Computed values

Y2Pt2Pd4B (I4/mmm, tetragonal) by DFT (PBEsol) → formation energy -0.93 eV/atom
TiNb2Si6 (C222, orthorhombic) by DFT (PBEsol) → formation energy -0.67 eV/atom